compound & symmetry & case & functional & remark & hole mass (harmonic mean over directions) [m_e] \\
\hline
tetragonal LaYAl2O6 & I-42m & -3% biaxial strain in the (001) plane, other dimensions held & PBE & doubtful & 0.980 \\